RbY2CuS4 [Cmcm] by HSE06 → calculated band gap 1.93 eV
hexagonal MoTeS [P63mc] by HSE06+D3 → calculated band gap 0.71 eV
Ba2ZrTeO6 [R3m] by r2SCAN → calculated band gap 2.51 eV
tetragonal zinc beryllium telluride (ZnBe3Te4) [P-4m2] by HSE06 → calculated band gap 2.65 eV